DFT results

A substitutional tantalum impurity at the aluminum site (Ta_Al) in α-Al2O3 (charge -1, spin 3/2, about C3 symmetry, nucleus: Al with 6 O at 1.84 to 2.01 Å, 3.51 Å from the atom with the most spin, mean of 3 alike) was studied in HSE06, where its ²⁷Al C_Q equals -6.89 MHz, its η_Q equals 0.26, its Voronoi spin population of the atom equals 0.005 electrons, its s-orbital spin population in the atom's PAW sphere equals 0.003 electrons, its local p-channel spin population (PAW-sphere projection) equals 0.002 electrons and its d-orbital spin population in the atom's PAW sphere equals 0.001 electrons.
A substitutional molybdenum impurity at the aluminum site (Mo_Al) in wurtzite AlN (space group P6_3mc) (charge -1, spin 2, about C1 symmetry, nucleus: Al with 4 N at 1.86 to 1.91 Å, 3.17 Å from the atom with the most spin) was studied in r2SCAN on HSE06 geometries (remark: the sign means little, as η is near 1), where its ²⁷Al C_Q equals -3.40 MHz.